Calculated properties

At the HSE level, N incorporated on the O sublattice (N_O) in baddeleyite-type HfO2 (charge +2, spin 1/2, on the O site with 3 Hf at a mean 2.08 Å, about C1 symmetry, nucleus: Hf with 7 O at 2.05 to 2.27 Å, 3.1 Å from the atom with the most spin) shows a Voronoi spin population of the atom of 0.005 electrons, a p-orbital spin population in the atom's PAW sphere of 0.001 electrons and an atomic d spin population ρd (PAW sphere) of 0.004 electrons.

According to HSE, Hg on Ga's site in InGaZnO4 (P2/m) (Ga and Zn ordered in rows, charge 0, spin 1/2, about Cs symmetry, nucleus: Hg with 5 O at 2.09 to 2.21 Å, part of the defect, 2.18 Å from the atom with the most spin) has a Voronoi spin population of the atom of 0.191 electrons, an integrated s spin density inside the atomic PAW sphere of -0.028 electrons, a p-orbital spin population in the atom's PAW sphere of -0.024 electrons and an atomic d spin population ρd (PAW sphere) of 0.228 electrons.